Calculated properties

Q: What does DFT-PBEsol give for Sc5SiSe4S [C2/m]?
A: The electronic DOS in a window of about ±0.4 eV centered on the Fermi energy is 0.234 states/eV per atom.

Task: estimate the optB88-vdW result for CrIr2Ni9 [No. 123].
Answer: electronic DOS in a window of about ±0.4 eV centered on the Fermi energy 1.682 states/eV per atom, spin polarization near the Fermi level 13.58 % and largest local magnetic moment (spin contribution) 2.267 μB

Q: What does mBEEF give for AgFe2SbTe4 [No. 39]?
A: The electronic DOS in a window of about ±0.4 eV centered on the Fermi energy is 0.505 states/eV per atom, the spin polarization near the Fermi level is -0.19 % and the largest local magnetic moment (spin contribution) is 2.961 μB.

Task: estimate the DFT-r2SCAN result for In3AlN2Sb2 [Amm2].
Answer: electronic DOS in a window of about ±0.4 eV centered on the Fermi energy 0.239 states/eV per atom

Q: What does DFT-PBEsol give for CoSnNi6 [P4/mmm]?
A: The electronic DOS in a window of about ±0.4 eV centered on the Fermi energy is 1.140 states/eV per atom, the spin polarization near the Fermi level is -50.78 % and the largest local magnetic moment (spin contribution) is 1.726 μB.

Task: estimate the DFT (LDA) result for Ir8Ni3 [No. 12] (at 2.5 GPa).
Answer: electronic DOS in a window of about ±0.4 eV centered on the Fermi energy 1.190 states/eV per atom

Task: estimate the DFT-PBEsol result for Ba3Sc2HfO9 [P-3m1] (-0.5% biaxial strain in the (0001) plane).
Answer: electronic DOS in a window of about ±0.4 eV centered on the Fermi energy 0.792 states/eV per atom, elastic strain energy 0.617 meV per atom and direction-averaged in-plane stress σ_ip (positive for tension) -1.155 GPa

Task: estimate the vdW-DF2 result for Cu4ZnCdAl2Te8 [Amm2] (+1% biaxial strain in the (001) plane).
Answer: electronic DOS in a window of about ±0.4 eV centered on the Fermi energy 0.496 states/eV per atom